α-quartz silicon(IV) oxide (No. 154), Mg–Li defect pair (Mg<sub>Si</sub>–Li<sub>i</sub>), charge 0, spin 1/2, about C1 symmetry, nucleus: O with 2 Si at 1.60 to 1.63 Å, 2.53 Å from the atom with the most spin by DD-PBE0 on HSE06 geometries => ¹⁷O isotropic hyperfine coupling constant -10.4 MHz, ¹⁷O dipolar hyperfine coupling T (A∥ = a<sub>iso</sub> + 2T) -6.85 MHz, oxygen-17 quadrupole coupling constant (QCC) -5.18 MHz, Voronoi atomic spin population ρ 0.033 electrons
cubic yttrium(III) oxide, N–vacancy defect pair (N<sub>O</sub>–Vac<sub>Y</sub>), charge +1, spin 1/2, on the Y site with 6 O at a mean 2.28 Å, about C1 symmetry, nucleus: O with 1 N at 1.36 Å and 3 Y at 2.43 to 2.74 Å, 1.36 Å from the atom with the most spin, mean of 2 alike by PBEsol on HSE06 geometries => ¹⁷O isotropic hyperfine coupling constant -6.35 MHz, ¹⁷O dipolar hyperfine coupling T (A∥ = a<sub>iso</sub> + 2T) -26.1 MHz, oxygen-17 quadrupole coupling constant (QCC) -10.8 MHz, Voronoi atomic spin population ρ 0.160 electrons
beta-gallia, substitutional As on the Ga site (As<sub>Ga</sub>), charge +1, spin 1/2, on the Ga site with 4 O at a mean 1.84 Å, about Cs symmetry, nucleus: O with 1 As at 1.92 Å and 3 Ga at 2.04 to 2.08 Å, 1.92 Å from the atom with the most spin by DD-PBE0 on HSE06 geometries (remark: this charge is never the stable one) => ¹⁷O isotropic hyperfine coupling constant -176 MHz, ¹⁷O dipolar hyperfine coupling T (A∥ = a<sub>iso</sub> + 2T) -40.7 MHz, oxygen-17 quadrupole coupling constant (QCC) -4.42 MHz, Voronoi atomic spin population ρ 0.240 electrons
wurtzite zinc monoxide (No. 186), substitutional Mn on the Zn site (Mn<sub>Zn</sub>), charge 0, spin 5/2, about C3v symmetry, nucleus: O with 3 Zn at 1.96 to 1.97 Å and 1 Mn at 2.03 Å, 2.03 Å from the atom with the most spin, mean of 3 alike by HSE06 => ¹⁷O isotropic hyperfine coupling constant -6.19 MHz, ¹⁷O dipolar hyperfine coupling T (A∥ = a<sub>iso</sub> + 2T) -0.59 MHz, oxygen-17 quadrupole coupling constant (QCC) 1.39 MHz, EFG asymmetry parameter η 0.09, Voronoi atomic spin population ρ 0.075 electrons, site-projected net spin of s character (PAW sphere) 0.003 electrons
monoclinic HfO2 (P21/c), La on Hf's site next to W on Hf's site, charge 0, spin 1/2, about C1 symmetry, nucleus: O with 1 W at 1.93 Å, 1 Hf at 2.09 Å and 1 La at 2.44 Å, 1.93 Å from the atom with the most spin by r²SCAN on HSE06 geometries (remark: in a test radical the isotropic part was over 25% off the all-electron value) => ¹⁷O isotropic hyperfine coupling constant -4.21 MHz, ¹⁷O dipolar hyperfine coupling T (A∥ = a<sub>iso</sub> + 2T) -8.79 MHz
periclase (magnesium monoxide), Al–Ti defect pair (Al<sub>Mg</sub>–Ti<sub>Mg</sub>), charge +1, spin 1, about C2v symmetry, nucleus: O with 1 Al at 1.96 Å and 5 Mg at 2.10 to 2.25 Å, 4.59 Å from the atom with the most spin, mean of 2 alike by DD-PBE0 on HSE06 geometries => ¹⁷O isotropic hyperfine coupling constant -0.31 MHz, ¹⁷O dipolar hyperfine coupling T (A∥ = a<sub>iso</sub> + 2T) -0.13 MHz, oxygen-17 quadrupole coupling constant (QCC) -1.64 MHz, Voronoi atomic spin population ρ 0.001 electrons
ZrSiO4 (I41/amd), vacancy of Si, charge 0, spin 1, about C1 symmetry, nucleus: O with 1 Si at 1.63 Å and 2 Zr at 2.16 to 2.24 Å, 3.32 Å from the atom with the most spin by r²SCAN on HSE06 geometries (remark: a lower, rearranged state exists; the state is in doubt; in a test radical the isotropic part was over 25% off the all-electron value) => ¹⁷O isotropic hyperfine coupling constant -2.13 MHz, ¹⁷O dipolar hyperfine coupling T (A∥ = a<sub>iso</sub> + 2T) -1.71 MHz
argutite (germanium oxide), substitutional Os on the Ge site (Os<sub>Ge</sub>), charge +1, spin 3/2, about D2h symmetry, nucleus: O with 3 Ge at 1.88 to 1.91 Å, 3.45 Å from the atom with the most spin, mean of 4 alike by DD-PBE0 on HSE06 geometries (remark: the ground state is unsure) => ¹⁷O isotropic hyperfine coupling constant -2.75 MHz, ¹⁷O dipolar hyperfine coupling T (A∥ = a<sub>iso</sub> + 2T) -0.51 MHz, oxygen-17 quadrupole coupling constant (QCC) 8.16 MHz, Voronoi atomic spin population ρ 0.010 electrons
hafnon (hafnium(IV) silicate), Al–P defect pair (Al<sub>Si</sub>–P<sub>Si</sub>), charge +1, spin 1/2, about Cs symmetry, nucleus: O with 1 Al at 1.81 Å and 2 Hf at 2.20 to 2.33 Å, with the most spin by HSE06 => ¹⁷O isotropic hyperfine coupling constant -47.9 MHz, ¹⁷O dipolar hyperfine coupling T (A∥ = a<sub>iso</sub> + 2T) -125 MHz, oxygen-17 quadrupole coupling constant (QCC) -14.5 MHz, EFG asymmetry parameter η 0.18, Voronoi atomic spin population ρ 0.844 electrons, site-projected net spin of s character (PAW sphere) 0.012 electrons
sapphire (aluminium oxide), substitutional Ni on the Al site (Ni<sub>Al</sub>), charge 0, spin 1/2, about C1 symmetry, nucleus: O with 3 Al at 1.83 to 1.93 Å and 1 Ni at 1.96 Å, 1.96 Å from the atom with the most spin by PBEsol on HSE06 geometries => ¹⁷O isotropic hyperfine coupling constant -44.7 MHz, ¹⁷O dipolar hyperfine coupling T (A∥ = a<sub>iso</sub> + 2T) -13.9 MHz, oxygen-17 quadrupole coupling constant (QCC) 2.89 MHz, Voronoi atomic spin population ρ 0.080 electrons
tetragonal strontium titanium oxide, Al–vacancy defect pair (Al<sub>Ti</sub>–Vac<sub>O</sub>), charge +2, spin 1/2, on the O site with 4 Sr and 2 Ti at a mean 2.49 Å, about C1 symmetry, nucleus: O with 1 Al at 1.85 Å, 1 Ti at 2.28 Å and 4 Sr at 2.70 to 2.93 Å, with the most spin, mean of 2 alike by HSE06 (remark: some of the distortion may be the host's own) => ¹⁷O isotropic hyperfine coupling constant -49.8 MHz, ¹⁷O dipolar hyperfine coupling T (A∥ = a<sub>iso</sub> + 2T) -75.4 MHz, oxygen-17 quadrupole coupling constant (QCC) -7.58 MHz, EFG asymmetry parameter η 0.29, Voronoi atomic spin population ρ 0.475 electrons, site-projected net spin of s character (PAW sphere) 0.010 electrons
ordered Hf<sub>0.5</sub>Zr<sub>0.5</sub>O<sub>2</sub> (No. 7), substitutional Cr on the Hf site (Cr<sub>Hf</sub>), polar orthorhombic phase, Hf and Zr in alternate (001) planes, charge +1, spin 1/2, about C1 symmetry, nucleus: O with 1 Cr at 1.83 Å, 1 Hf at 2.09 Å and 1 Zr at 2.24 Å, 1.83 Å from the atom with the most spin by PBEsol on HSE06 geometries (remark: may be spin-contaminated) => ¹⁷O isotropic hyperfine coupling constant 3.34 MHz, ¹⁷O dipolar hyperfine coupling T (A∥ = a<sub>iso</sub> + 2T) -5.37 MHz, oxygen-17 quadrupole coupling constant (QCC) -3.23 MHz, Voronoi atomic spin population ρ 0.008 electrons
m-zirconium oxide, Ti–vacancy defect pair (Ti<sub>Zr</sub>–Vac<sub>O</sub>), charge -1, spin 1/2, on the O site with 3 Zr at a mean 2.09 Å, about C1 symmetry, nucleus: O with 3 Zr at 2.12 to 2.20 Å and 1 Ti at 2.40 Å, 2.4 Å from the atom with the most spin by DD-PBE0 on HSE06 geometries => ¹⁷O isotropic hyperfine coupling constant -6.04 MHz, ¹⁷O dipolar hyperfine coupling T (A∥ = a<sub>iso</sub> + 2T) -0.65 MHz, oxygen-17 quadrupole coupling constant (QCC) -0.83 MHz, Voronoi atomic spin population ρ 0.010 electrons
rutile SnO2 (P42/mnm), Ag on Sn's site, charge -1, spin 1, about D2h symmetry, nucleus: O with 3 Sn at 2.04 to 2.08 Å, 4.69 Å from the atom with the most spin, mean of 2 alike by PBEsol on HSE06 geometries => ¹⁷O isotropic hyperfine coupling constant -9.88 MHz, ¹⁷O dipolar hyperfine coupling T (A∥ = a<sub>iso</sub> + 2T) -1.67 MHz, oxygen-17 quadrupole coupling constant (QCC) 6.43 MHz, Voronoi atomic spin population ρ 0.021 electrons
hexagonal La2O3 (P-3m1), Ge on La's site, charge 0, spin 1/2, about C3v symmetry, nucleus: O with 5 La at 2.39 to 2.84 Å, 3.39 Å from the atom with the most spin, mean of 3 alike by PBEsol on HSE06 geometries (remark: this charge is never the stable one) => ¹⁷O isotropic hyperfine coupling constant -4.28 MHz, ¹⁷O dipolar hyperfine coupling T (A∥ = a<sub>iso</sub> + 2T) -1.06 MHz, oxygen-17 quadrupole coupling constant (QCC) 1.34 MHz, Voronoi atomic spin population ρ 0.015 electrons